First-principles data

SiO$_2$(101) (α-cristobalite, 4.9 single silanols/nm²), band of the wag of CH2 bonded to C and Mo (mixed with the rock of CH3 bonded to C; one mode per cell) at the reacting site after the step O-MoCl4* + AlEt3 → O-MoEtCl3* + AlEt2Cl (earlier: MoCl5 binds at O-H and loses Cl as HCl), 1.6 nm² cell by DFT (PBEsol) (remark: such values missed their lab check in r2SCAN+rVV10; another conformer than in r2SCAN+rVV10; the product may have lower forms) → harmonic frequency ω 1116 cm⁻¹